First-principles data

crystal, case, functional, remark, harmonic vibrational frequency [1/cm], harmonic frequency with H replaced by D [1/cm]
"SiO2(101) (α-cristobalite, 4.9 single silanols/nm²)", "band of the Mo-Cl stretch of Cl bonded to Mo (one mode per cell) at the reacting site after the step O-MoCl4* + H2O → O-MoCl3(OH)* + HCl (earlier: MoCl5 binds at O-H and loses Cl as HCl), 1.6 nm² supercell", r2SCAN+rVV10, "such values missed their lab check in r2SCAN+rVV10; the product may have lower forms; less sure, as it couples to atoms that were held", 415, 416